Computed values

PBEsol + a wind-force scattering model predicts that the jump of one solute Sn atom into a neighboring Ru vacancy in Ru (space group P63/mmc) (2.64 Å jump with fractional vector 0.33, 0.67, 0.5) (remark: the same calculation in r2SCAN missed its lab check; its sign is often wrong in transition metals) has an electron-wind parameter K = ρZ_wind for I ∥ jump vector, counted negative when the wind drives the atom along the electron flow of 92 μΩ cm.